an individual Cu ad-atom on Cu(100) whose topmost layer has one in four atoms replaced by Si was studied in transition-state theory on r2SCAN+rVV10 (remark: not checked against measurements; the added element's arrangement is assumed; the prefactor is assumed, and may be tenfold off), where its adatom-surface atom exchange rate per path at 25 °C equals 3.1e+07 s⁻¹, its adatom-surface atom exchange rate per path at 100 °C equals 3.3e+08 s⁻¹, its adatom-surface atom exchange rate per path at 250 °C equals 5.1e+09 s⁻¹ and its adatom-surface atom exchange rate per path at 400 °C equals 2.3e+10 s⁻¹.